First-principles data

r2SCAN meta-GGA gives the (110) surface of ε-Bi2O3 (Pccn) an IP of 5.29 eV.

r²SCAN+U gives the (10-10) face of rhombohedral Fe2F9 (R32, no. 155) an IP of 10.31 eV.